| compound | space group | theory | remark | formation energy from the elements [eV per atom] |
|---|---|---|---|---|
| NiMo3Al2B4 | No. 8 | SevenNet-l3i5 (machine-learned potential) | - | -0.44 |
| Hf5In3 | P4/mmm | DFT-r2SCAN | - | -0.23 |
| SrAgCu | I-4m2 | DFT-HSE06 | doubtful: it includes the strain energy of another functional's geometry | -0.13 |
| SrOs2O6 | No. 162 | DFT-HSE06 | doubtful: it includes the strain energy of another functional's geometry | -1.31 |
| In4AlAs3Sb2 | No. 160 | DFT-PBEsol | - | -0.13 |
| K4AuCuP2 | No. 12 | MACE-MPA-0 (machine-learned potential) | - | -0.43 |
| Co2SiGe3 | Pn-3m | PET-OMat-S (machine-learned potential) | - | -0.19 |
| Pt4AuCu | No. 123 | AM05 | doubtful: it includes the strain energy of another functional's geometry | 0.01 |